At the r2SCAN meta-GGA level, monoclinic Ni2Pd3 (space group C2/m, No. 12) shows a largest local moment of 1.05 μB, a magnetic polarization J of 0.48 T, a magnitude of the spin polarization at the Fermi level of 72 % and a min(E_non-FM) − E_FM of 47 meV per magnetic atom. According to r2SCAN+rVV10, a (10-11)-oriented surface of rhombohedral AgIn2NaSe4 (space group R3m, No. 160) has a surface formation energy of 0.5 J m⁻².